First-principles data

[r2SCAN+rVV10] Ba₃Pd₄Bi₂ (space group C2/m, No. 12): electrons per atom (filled shells, Bi 6p) = 4.0, band centre from the Fermi level (filled shells, Bi 6p) = -2.59 eV
[DFT-r2SCAN] Sc₄CoPd (space group C2/c, No. 15): mean Bader basin volume (Sc) = 14.3 Å³, mean Bader basin volume (Co) = 25.9 Å³, mean Bader basin volume (Pd) = 36.9 Å³
[DFT-r2SCAN] Co3Ni2Ir2 (space group C2/m), 193Ir Mössbauer spectrum: isomer shift against Ir metal (Ir) = 0.73 mm/s
[DFT-r2SCAN] Ag₂Zn₂Sn (space group P4/mbm, No. 127) (remark: metallic, and in good metals electrons carry most of the heat): bulk over shear modulus = 4.89, longitudinal sound speed = 3.48 km/s, transverse sound speed = 1.39 km/s, mean sound speed = 1.58 km/s, Debye temperature = 179 K, minimum lattice thermal conductivity = 0.50 W/(m K)
[DFT-r2SCAN] ScRu₃Sn₂ (space group P3̄m1, No. 164): permittivity at 633 nm (ε1) = 12, permittivity at 633 nm (ε2) = 18
[DFT-HSE06] NaHoCl4 (space group P2/c) (remark: 4f levels left out): calculated band gap = 6.19 eV
[r2SCAN shifted to the HSE06 gap] Pb₂Rh₂O₇ pyrochlore: direct absorption at 589 nm = 110 per μm, efficiency of an ideal solar cell 0.5 μm thick by direct absorption = 25.0 %
[DFT-r2SCAN] Y₆Pd₁₃Al₄ (space group Im3̄m, No. 229): states at the Fermi level = 0.35 per eV per atom
[DFT-r2SCAN] FeNi2Zn (space group P4/mmm): bulk modulus = 176 GPa
[DFT-r2SCAN] Cm₂PoO₂ (space group I4/mmm, No. 139): sizes of spin moments (with spin-orbit coupling, Cm) = 6.18 μB
[r2SCAN + spin-orbit coupling] TlH₅P₂O₈ (space group C2/c, No. 15): valence spin splitting = 0.00 meV, valence spin splitting coefficient α = 0.00 eV Å, conduction spin splitting = 0.00 meV, conduction spin splitting coefficient α = 0.00 eV Å
[DFT-r2SCAN] K2AgMgF6 (space group P4/mmm): electron mass (in the ab plane) = 0.35 m_e
[DFT-r2SCAN] IrIn2Sn (space group Cmcm): elastic constant (C44) = 41.4 GPa, elastic constant (C55) = 56.3 GPa, elastic constant (C66) = 31.2 GPa
[DFT-r2SCAN] Dy₂Ni₂Al (space group Immm, No. 71): reflectance (450 nm) = 54 %, reflectance (550 nm) = 55 %, reflectance (633 nm) = 55 %, reflectance (650 nm) = 56 %
[DFT-r2SCAN] Sc₃CoRh₂ (space group P3̄m1, No. 164): resistivity times mean free path along worst axis = 22.6 ×10⁻¹⁶ Ω m²
[r2SCAN+rVV10] Ba₄AgAuI₂ (space group P2/m, No. 10): permittivity at 633 nm (ε1) = 0.90, permittivity at 633 nm (ε2) = 4.2
[DFT-r2SCAN] K₂Ru(OH)₆ (space group P1̄, No. 2): volume = 10.0 Å³/atom
[r2SCAN+rVV10 shifted to the HSE06 gap] C₁₂H₁₁N₃O (space group P2₁, No. 4): refractive index at 589 nm (at 47° from c) = 1.63, refractive index at 589 nm (along b) = 2.09, refractive index at 589 nm (at 21° from a) = 2.68
[DFT-r2SCAN] SrCa₂Mg₃ (space group P4/mmm, No. 123): absorption of a small sphere in water (400 to 700 nm) = 35 μm²/μm³, absorption of a small sphere in water (700 to 1350 nm) = 8.5 μm²/μm³
[DFT-HSE06] glaserite-type Tl₂MoO₄ (space group P3̄m1, No. 164): calculated least direct gap = 4.25 eV, calculated band gap with spin-orbit coupling = 3.90 eV, calculated least direct gap with spin-orbit coupling = 4.08 eV
[r2SCAN+rVV10] Rb3CeAc2S6 (space group C2/m): mean Bader charge (Rb) = 0.80 e, mean Bader charge (Ce) = 1.90 e, mean Bader charge (Ac) = 2.06 e, mean Bader charge (S) = -1.40 e
[r2SCAN+rVV10] C11H13ClN2O5S (space group P-1): mean electron mass = 15.00 m_e
[r2SCAN+rVV10] TlSrI₃ (space group Cmcm, No. 63): hole mass (along a) = 2.0 m_e, hole mass (along b) = 2.6 m_e, hole mass (along c) = 4.0 m_e
[DFT-r2SCAN] Y₆Au₂Zn (space group Immm, No. 71): volume = 27.0 Å³/atom
[DFT-r2SCAN] V2Co3Rh3 (space group Pmmm): field gradient Vzz (V) = 0.48 ×10²¹ V/m², field gradient's asymmetry (V) = 0.02, quadrupole coupling size (V) = 0.602 MHz, highest NQR line (V) = 0.129 MHz
[DFT-r2SCAN] LaCo2B2 (space group I4/mmm): unscreened plasma energy of free electrons = 3.83 eV, least unscreened plasma energy over polarisations = 3.58 eV, lowest plasmon = 13.95 eV, sunlight absorbed by an opaque piece = 49 %, daylight through a 10 nm film = 30 %, width of hyperbolic range = 0.00 eV
[DFT-r2SCAN] Mg3MnTa3N8 (space group R-3m): largest spin moment within a sphere = 2.57 μB
[DFT-r2SCAN] Lu3Y5O12 (space group P1): electron density of states mass = 0.51 m_e, effective density of conduction states at 300 K = 9.3e+18 per cm³, distance to the next conduction band = 0.54 eV, hole mass = 5.0 m_e, hole density of states mass = 5.8 m_e, effective density of valence states at 300 K = 3.5e+20 per cm³
[DFT-r2SCAN] Ba₂Cu₅F₁₄ (space group C2/c, No. 15): net moment = 0.00 μB/atom
[DFT-r2SCAN] PaCuSi (space group P6₃/mmc, No. 194): states at the Fermi level per eV per atom of its element (Pa 6d) = 0.22, states at the Fermi level per eV per atom of its element (Pa 5f) = 0.92, states at the Fermi level per eV per atom of its element (Cu 3d) = 0.046, states at the Fermi level per eV per atom of its element (Si 3p) = 0.030
[r2SCAN+rVV10] Rb2KAlCl6 (space group Fm-3m): mean Bader charge (Rb) = 0.90 e, mean Bader charge (K) = 0.83 e, mean Bader charge (Al) = 2.48 e, mean Bader charge (Cl) = -0.85 e
[DFT-r2SCAN] SrCa₂Ag₆ (space group P6/mmm, No. 191): resistivity times mean free path along worst axis = 22.1 ×10⁻¹⁶ Ω m²